Simulation summary

crystal; space group; case; theory; remark; result
Ir; Fm-3m; solute Mn on the (111) surface, unreconstructed, with the B step (close-packed, with a triangular microfacet), on the vicinal (332) surface with terraces 12.5 Å wide, one Mn per 8.1 Å of step; RPBE on rescaled PBEsol geometries; "the same calculation in r2SCAN+rVV10 missed its lab check; a single point with large forces left, so relaxing it would change the energy"; "step-edge binding energy Eb (most favourable terrace site to most favourable step site, positive for attraction to the step) 0.33 eV; change in step energy per unit length on moving Mn from the terrace to the step -40 meV/Å; log₁₀(θ_step/θ_terrace) for the most favorable step and terrace sites in the dilute Boltzmann limit at 25 °C 5.6; log₁₀(θ_step/θ_terrace) for the most favorable step and terrace sites in the dilute Boltzmann limit at 200 °C 3.5; log₁₀(θ_step/θ_terrace) for the most favorable step and terrace sites in the dilute Boltzmann limit at 400 °C 2.5"
Co; Fm-3m; adsorbed atomic Cl on the (111) surface, unreconstructed, with the B step (close-packed, with a triangular microfacet), on the vicinal (332) surface with terraces 11.3 Å wide, one Cl per 7.3 Å of step; r2SCAN+rVV10 on rescaled PBEsol geometries; this method missed its lab check; "step-edge binding energy Eb (most favourable terrace site to most favourable step site, positive for attraction to the step) 0.28 eV; change in step energy per unit length on moving Cl from the terrace to the step -37 meV/Å; log₁₀(θ_step/θ_terrace) for the most favorable step and terrace sites in the dilute Boltzmann limit at 25 °C 4.7; log₁₀(θ_step/θ_terrace) for the most favorable step and terrace sites in the dilute Boltzmann limit at 200 °C 3.0; log₁₀(θ_step/θ_terrace) for the most favorable step and terrace sites in the dilute Boltzmann limit at 400 °C 2.1"
Ru; P63/mmc; solute Co on the (0001) surface, unreconstructed, with the A step (close-packed, with a square microfacet), on the vicinal (01-19) surface with terraces 10.5 Å wide on average, between A and B steps in turn, one Co per 8.1 Å of step; RPBE on rescaled PBEsol geometries; the same calculation in r2SCAN+rVV10 missed its lab check; "step-edge binding energy Eb (most favourable terrace site to most favourable step site, positive for attraction to the step) 0.22 eV; change in step energy per unit length on moving Co from the terrace to the step -27 meV/Å; log₁₀(θ_step/θ_terrace) for the most favorable step and terrace sites in the dilute Boltzmann limit at 25 °C 3.8; log₁₀(θ_step/θ_terrace) for the most favorable step and terrace sites in the dilute Boltzmann limit at 200 °C 2.4; log₁₀(θ_step/θ_terrace) for the most favorable step and terrace sites in the dilute Boltzmann limit at 400 °C 1.7"
Mo; Im-3m; solute Mg on the (110) surface, unreconstructed, with the step along [1-11], on the vicinal (5 4 -1) surface with terraces 11.5 Å wide, one Mg per 8.1 Å of step; r2SCAN+rVV10 on rescaled PBEsol geometries; this method missed its lab check; "step-edge binding energy Eb (most favourable terrace site to most favourable step site, positive for attraction to the step) 0.49 eV; change in step energy per unit length on moving Mg from the terrace to the step -60 meV/Å; log₁₀(θ_step/θ_terrace) for the most favorable step and terrace sites in the dilute Boltzmann limit at 25 °C 8.3; log₁₀(θ_step/θ_terrace) for the most favorable step and terrace sites in the dilute Boltzmann limit at 200 °C 5.3; log₁₀(θ_step/θ_terrace) for the most favorable step and terrace sites in the dilute Boltzmann limit at 400 °C 3.7"
Rh; Fm-3m; adsorbed atomic F on the (111) surface, unreconstructed, with the B step (close-packed, with a triangular microfacet), on the vicinal (332) surface with terraces 12.3 Å wide, one F per 8.0 Å of step; RPBE on rescaled PBEsol geometries; the same calculation in r2SCAN+rVV10 missed its lab check; "step-edge binding energy Eb (most favourable terrace site to most favourable step site, positive for attraction to the step) 0.40 eV; change in step energy per unit length on moving F from the terrace to the step -49 meV/Å; log₁₀(θ_step/θ_terrace) for the most favorable step and terrace sites in the dilute Boltzmann limit at 25 °C 6.8; log₁₀(θ_step/θ_terrace) for the most favorable step and terrace sites in the dilute Boltzmann limit at 200 °C 4.3; log₁₀(θ_step/θ_terrace) for the most favorable step and terrace sites in the dilute Boltzmann limit at 400 °C 3.0"
Cu; Fm-3m; adsorbed atomic I on the (100) surface, unreconstructed, with the step along [011], on the vicinal (9 -1 1) surface with terraces 11.4 Å wide, one I per 7.6 Å of step; RPBE on rescaled PBEsol geometries; the same calculation in r2SCAN+rVV10 missed its lab check; "step-edge binding energy Eb (most favourable terrace site to most favourable step site, positive for attraction to the step) 0.06 eV; change in step energy per unit length on moving I from the terrace to the step -7 meV/Å; log₁₀(θ_step/θ_terrace) for the most favorable step and terrace sites in the dilute Boltzmann limit at 25 °C 1.0; log₁₀(θ_step/θ_terrace) for the most favorable step and terrace sites in the dilute Boltzmann limit at 200 °C 0.6; log₁₀(θ_step/θ_terrace) for the most favorable step and terrace sites in the dilute Boltzmann limit at 400 °C 0.4"
Al; Fm-3m; adsorbed atomic N on the (111) surface, unreconstructed, with the B step (close-packed, with a triangular microfacet), on the vicinal (332) surface with terraces 13.1 Å wide, one N per 8.5 Å of step; PBEsol; the same calculation in r2SCAN+rVV10 missed its lab check; "step-edge binding energy Eb (most favourable terrace site to most favourable step site, positive for attraction to the step) 0.15 eV; change in step energy per unit length on moving N from the terrace to the step -18 meV/Å; log₁₀(θ_step/θ_terrace) for the most favorable step and terrace sites in the dilute Boltzmann limit at 25 °C 2.5; log₁₀(θ_step/θ_terrace) for the most favorable step and terrace sites in the dilute Boltzmann limit at 200 °C 1.6; log₁₀(θ_step/θ_terrace) for the most favorable step and terrace sites in the dilute Boltzmann limit at 400 °C 1.1"